| compound | symmetry | system | method | remark | result |
|---|---|---|---|---|---|
| PdSi | P213 | Sn substituting for Si, 1 in 16 | r2SCAN+rVV10 | - | density of electronic states g(E) within roughly 0.4 eV on either side of the Fermi level 0.355 states/eV per atom |
| YAgMg | P31m | neutral Mg-on-Ag antisite, 27-atom cell | GGA-PBEsol | - | density of electronic states g(E) within roughly 0.4 eV on either side of the Fermi level 0.867 states/eV per atom |
| Mo3ReS8 | Pmm2, no. 25 | point defect As_S (site 3 of 4), x_As = 3.12% | rev-vdW-DF2 | doubtful: the average over energy may be far from the value at the Fermi level itself, and can even change the other way | density of electronic states g(E) within roughly 0.4 eV on either side of the Fermi level 0.236 states/eV per atom |
| CaCu5-type LaNi5 | P6/mmm | - | GGA-PBEsol | - | density of electronic states g(E) within roughly 0.4 eV on either side of the Fermi level 1.078 states/eV per atom; spin polarization near the Fermi level -27.66 %; largest local magnetic moment (spin contribution) 0.332 μB |
| rhombohedral In$_4$Te$_3$ | R$\bar{3}$m, #166 | - | r²SCAN | doubtful | density of electronic states g(E) within roughly 0.4 eV on either side of the Fermi level 0.425 states/eV per atom |
| orthorhombic MoReS$_2$Te$_2$ | Imm2, #44 | - | GGA-PBEsol | - | density of electronic states g(E) within roughly 0.4 eV on either side of the Fermi level 0.421 states/eV per atom |
| Hf4CN3 | R-3m | neutral Hf vacancy (next to 3 C and 3 N), 32-atom cell | r²SCAN | - | density of electronic states g(E) within roughly 0.4 eV on either side of the Fermi level 0.226 states/eV per atom |
| orthorhombic NbTi$_3$Si$_2$Ge$_2$ | Pmmm, #47 | - | LDA | - | density of electronic states g(E) within roughly 0.4 eV on either side of the Fermi level 0.622 states/eV per atom |
| epsilon-TiH2 | I4/mmm | - | RPBE | - | density of electronic states g(E) within roughly 0.4 eV on either side of the Fermi level 0.426 states/eV per atom |
| orthorhombic NbWMo$_2$S$_8$ | Pmm2, #25 | $\mathrm{Sb_{Mo}}$ center (site 1 of 2), on 1 of 4 sublattice sites | r²SCAN | - | density of electronic states g(E) within roughly 0.4 eV on either side of the Fermi level 0.184 states/eV per atom |
| orthorhombic NbW$_6$ | Fmmm, #69 | - | GGA-PBE | doubtful: the average over energy may be far from the value at the Fermi level itself, and can even change the other way | density of electronic states g(E) within roughly 0.4 eV on either side of the Fermi level 0.464 states/eV per atom |
| WMo2SnTe8 | Pm | P substituting for Te (site 8 of 8), 1 in 16 | r2SCAN+D3(BJ) | - | density of electronic states g(E) within roughly 0.4 eV on either side of the Fermi level 0.425 states/eV per atom |
| monoclinic Ta$_3$Si$_3$C$_5$ | Cm, #8 | - | revTPSS | - | density of electronic states g(E) within roughly 0.4 eV on either side of the Fermi level 0.183 states/eV per atom |
| monoclinic CuMnO$_2$ | C2/m, #12 | $\mathrm{Mg_{Mn}}$ center, on 1 of 9 sublattice sites | GGA-PBEsol | not the ground state | density of electronic states g(E) within roughly 0.4 eV on either side of the Fermi level 0.291 states/eV per atom; spin polarization near the Fermi level 54.76 %; total spin moment m$_s$ of the cell 30.99 μB; largest local magnetic moment (spin contribution) 3.186 μB |
| trigonal TaWSSe$_3$ | P3m1, #156 | $\mathrm{Sb_{W}}$ center, on 1 of 4 sublattice sites | optB88-vdW | - | density of electronic states g(E) within roughly 0.4 eV on either side of the Fermi level 0.476 states/eV per atom |
| orthorhombic NaAlTe$_2$ | Amm2, #38 | - | r2SCAN+rVV10 | - | density of electronic states g(E) within roughly 0.4 eV on either side of the Fermi level 0.332 states/eV per atom |